Calculations on La2SnAs (space group R-3m, no. 166) with r²SCAN yield a formation enthalpy of -1.26 eV/atom. Calculations on LiSnN (space group P63mc, no. 186) with r²SCAN+rVV10 yield a calculated density of 5.17 g/cm^3, an energy relative to the most stable decomposition products of 60 meV atom⁻¹ and a cohesive energy of 3.60 eV/atom. Calculations on ordered MgSn0.5Ge0.5N2 (space group Pc, no. 7) with the study of doping limits (r²SCAN+rVV10, against HSE06's band edges) yield a p-type pinning level E_pin − E_VBM of 1.20 eV and an n-type doping limit below the conduction band minimum of 0.18 eV. Calculations on orthorhombic MgGeN2 with r²SCAN yield an electronic contribution to the dielectric constant from r2SCAN of 4.64. Calculations on FeAl24B7N32 (space group P1) with r²SCAN (remark: the magnetic order is undecided) yield a total magnetic moment per atom of 0.08 μ_B/atom. Calculations on the (110) surface of CsBr2F (space group P4/mmm) with HSE06, as a correction to r²SCAN+rVV10 yield an IP_HSE06 of 6.53 eV and an electron affinity χ of the lowest-energy surface calculated with HSE06 of 3.29 eV. Calculations on a (2 1 1)-oriented surface of W5Si3-type Cr5Si3 (spin-unpolarized) with r²SCAN yield a WF of 4.71 eV. Calculations on MoAlSi (space group P3212, no. 153) with r²SCAN yield a shear modulus of 132 GPa and a Young's modulus of 322 GPa. With HSE, we obtain for Ag4ZrSe4 (space group I-42m) a calculated band-gap energy of 1.94 eV. Calculations on Mg4TeSe2S (space group P-4m2) with LAK yield a calculated offset of the lowest direct bandgap above the fundamental bandgap in the LAK meta-GGA of 0.19 eV. With the study of a defect in HSE06 (with r²SCAN+rVV10's lattice and size correction), we obtain for H at an interstitial site (H_i) in CuIn3As2Se2 (space group P-4m2, no. 115) a HSE06 ΔE_form(H_i, q = +1) at the top of the valence band with the chemical potential taken from H2 gas of 0.97 eV. Calculations on CaZnGa6 (space group P4/mmm, no. 123) with r²SCAN yield a formation enthalpy of -0.26 eV/atom. With r²SCAN+U+rVV10, we obtain for ZrSiO3 (space group R-3, no. 148) a bulk modulus of 118 GPa. With r²SCAN+rVV10, we obtain for RuO4 (space group P-43n, no. 218) a total magnetic moment per atom of 0.00 μ_B/atom. Calculations on the (010) surface of Na2In2SiS6 (space group Cc) with r²SCAN+rVV10 (remark: perhaps lowered by a distortion) yield a surface energy σ of 0.46 J/m^2. With r²SCAN, we obtain for CdAl4As4S (space group R3m, no. 160) a calculated density of 3.94 g/cm^3, an energy relative to the most stable decomposition products of -11 meV atom⁻¹ and a cohesive energy of 3.66 eV/atom.